amorphous 2:1:2 indium-gallium-zinc oxide, Ga atom (bonded to 4 O; 3.66 Å from the defect) at an O vacancy (charge +2; the missing O was bonded to 3 In; nearest metals In at 2.2 Å, In at 2.9 Å, In at 3.0 Å, Zn at 3.1 Å and Ga at 3.6 Å) by LAK on r2SCAN geometries (remark: such values missed their lab check; a learned potential made the glass) => nuclear quadrupole coupling constant C_Q of ⁷¹Ga 21.0 MHz
Ga$_{2}$O$_{3}$ in the amorphous phase, Ga atom (bonded to 4 O; 3.82 Å from the defect) at interstitial H (charge -1; as a hydroxyl; nearest metals Ga at 2.5 Å, Ga at 2.5 Å, Ga at 2.8 Å, Ga at 3.0 Å and Ga at 3.0 Å) by LAK on r2SCAN geometries (remark: such values missed their lab check; a learned potential made the glass; metals trap two of the electrons, and in HSE06 such forms are almost never as stable as charge +1; includes a lasting rearrangement of the glass) => nuclear quadrupole coupling constant C_Q of ⁷¹Ga 9.5 MHz
low-density a-InGaZnO$_{4}$ (ρ = 5.53 g/cm³), Ga atom (bonded to 4 O at 1.82 to 1.91 Å), defect-free, quenched sample 6 by r2SCAN with semicore states (remark: such values missed their lab check; a learned potential made the glass; the sign means little, as η is near 1) => nuclear quadrupole coupling constant C_Q of ⁷¹Ga 20.0 MHz
amorphous 1:2:1 indium-gallium-zinc oxide, Ga atom (bonded to 5 O; 3.31 Å from the defect) at interstitial H (charge +1; as a hydroxyl; nearest metals Ga at 2.4 Å, In at 2.6 Å, In at 2.7 Å, In at 2.9 Å and In at 3.0 Å) by DFT-r2SCAN (remark: such values missed their lab check; a learned potential made the glass) => nuclear quadrupole coupling constant C_Q of ⁷¹Ga -24.1 MHz, electric field gradient asymmetry parameter 0.39
amorphous oxide of In and Ga in the atomic ratio 1:5, Ga atom (with a share of the trapped electrons; neighbours O at 1.91, 1.92 and 1.96 Å; nearest metal Ga at 2.57 Å; 1.44 Å from the defect) at an O vacancy (charge 0; the missing O was bonded to 3 Ga; nearest metals Ga at 1.4 Å, Ga at 1.5 Å, Ga at 2.3 Å, Ga at 2.7 Å and Ga at 3.4 Å) by HSE06 on r2SCAN geometries (remark: such values missed their lab check; a learned potential made the glass; includes a lasting rearrangement of the glass; the sign means little, as η is near 1) => nuclear quadrupole coupling constant C_Q of ⁷¹Ga -17.1 MHz, electric field gradient asymmetry parameter 0.89
amorphous 1:3:2 indium-gallium-zinc oxide, Ga atom (bonded to 4 O; 3.45 Å from the defect) at interstitial H (charge -1; as a hydroxyl; nearest metals Ga at 2.4 Å, Ga at 2.5 Å, Ga at 2.5 Å, Ga at 2.7 Å and In at 3.3 Å) by HSE06 on r2SCAN geometries (remark: such values missed their lab check; a learned potential made the glass; it may ionize in a larger cell; metals trap two of the electrons, and in HSE06 such forms are almost never as stable as charge +1) => nuclear quadrupole coupling constant C_Q of ⁷¹Ga 18.3 MHz
amorphous In-Ga-Zn oxide (In:Ga:Zn = 1:1:2), Ga atom (bonded to 4 O; 2.60 Å from the defect) at interstitial H (charge -1; as H on metal; nearest metals Zn at 1.7 Å, In at 2.1 Å, Zn at 2.3 Å, Ga at 2.6 Å and In at 3.2 Å) by HSE06 on r2SCAN geometries (remark: such values missed their lab check; a learned potential made the glass; usually not the lowest form at this charge) => nuclear quadrupole coupling constant C_Q of ⁷¹Ga -13.0 MHz
amorphous In-Ga-Zn oxide (In:Ga:Zn = 2:1:1), Ga atom (bonded to 4 O; 3.13 Å from the defect) at interstitial H (charge +1; as a hydroxyl; nearest metals In at 2.6 Å, In at 2.8 Å, Ga at 2.8 Å, In at 2.9 Å and Ga at 3.1 Å) by DFT-r2SCAN (remark: such values missed their lab check; a learned potential made the glass) => nuclear quadrupole coupling constant C_Q of ⁷¹Ga 18.3 MHz, electric field gradient asymmetry parameter 0.15
amorphous 2:2:1 indium-gallium-zinc oxide, Ga atom (bonded to 4 O at 1.84 to 1.86 Å), defect-free, quenched sample 8 by r2SCAN with semicore states (remark: such values missed their lab check; a learned potential made the glass) => nuclear quadrupole coupling constant C_Q of ⁷¹Ga 14.7 MHz
amorphous oxide of In and Ga in the atomic ratio 1:1, Ga atom (bonded to 4 O; 3.52 Å from the defect) at an O vacancy holding one H (charge +1; as H on metal; the missing O was bonded to 2 In and 1 Ga; nearest metals In at 1.8 Å, In at 2.0 Å, Ga at 2.8 Å, In at 3.6 Å and Ga at 3.7 Å) by LAK on r2SCAN geometries (remark: such values missed their lab check; a learned potential made the glass; includes a lasting rearrangement of the glass) => nuclear quadrupole coupling constant C_Q of ⁷¹Ga -3.9 MHz
amorphous In-Ga-Zn oxide (In:Ga:Zn = 5:1:3), Ga atom (bonded to 5 O; 3.26 Å from the defect) at interstitial H (charge +1; as a hydroxyl; nearest metals In at 2.5 Å, In at 2.7 Å, Zn at 2.8 Å, In at 2.9 Å and In at 3.0 Å) by HSE06 on r2SCAN geometries (remark: such values missed their lab check; a learned potential made the glass) => nuclear quadrupole coupling constant C_Q of ⁷¹Ga -26.6 MHz
amorphous 1:1:4 indium-gallium-zinc oxide, Ga atom (bonded to 4 O at 1.78 to 1.92 Å), defect-free, quenched sample 3 by r2SCAN with semicore states (remark: such values missed their lab check; a learned potential made the glass) => nuclear quadrupole coupling constant C_Q of ⁷¹Ga -25.2 MHz
amorphous oxide of Ga and Zn in the atomic ratio 1:5, Ga atom (bonded to 4 O; 3.73 Å from the defect) at interstitial H (charge -1; as a hydroxyl; nearest metals Ga at 2.4 Å, Zn at 2.5 Å, Zn at 2.5 Å, Zn at 2.6 Å and Zn at 3.0 Å) by DFT-r2SCAN (remark: such values missed their lab check; a learned potential made the glass; it may ionize in a larger cell; metals trap two of the electrons, and in HSE06 such forms are almost never as stable as charge +1; includes a lasting rearrangement of the glass) => nuclear quadrupole coupling constant C_Q of ⁷¹Ga -19.2 MHz, electric field gradient asymmetry parameter 0.51
amorphous oxide of Ga and Zn in the atomic ratio 2:1, Ga atom (bonded to 4 O; 3.31 Å from the defect) at an O vacancy holding one H (charge +1; as H on metal; the missing O was bonded to 3 Ga; nearest metals Ga at 1.8 Å, Ga at 2.0 Å, Ga at 2.3 Å, Ga at 3.3 Å and Zn at 3.4 Å) by DFT-r2SCAN (remark: such values missed their lab check; a learned potential made the glass) => nuclear quadrupole coupling constant C_Q of ⁷¹Ga 18.5 MHz, electric field gradient asymmetry parameter 0.72